Calculated properties

r²SCAN run on NiCu2 [Immm] finished: D_calc = 9.32 g/cc, decomposition energy (negative if stable) = 44 meV per atom, atomisation energy per atom = 4.10 eV/atom, total density of states (TDOS) at E_F = 0.52 per eV per atom
PBE run on Fe₃Na₂F₈ [R3m] finished: theoretical bandgap energy = 0.74 eV
PBE run on Ba₄NaSb₃O₁₂ [Im3̄m] finished: total magnetic moment per atom = 0.00 μB per atom
r²SCAN run on BaAc2Cu2O6 [I4/mmm] finished: total magnetic moment per atom = 0.00 μB per atom